DFT results

Ru adatom on Ru(101̄0) by DFT (PBEsol) (remark: functionals disagree on its spin) -> nearest-neighbour distance to Ru at the preferred adsorption site 2.49 Å, elevation above the unadsorbed surface's outermost atom at the energetically lowest site 1.43 Å, q_Bader at the most stable adsorption site -0.04 e, abs(μ_spin) on the adatom (Hirshfeld, lowest site) 0.00 μB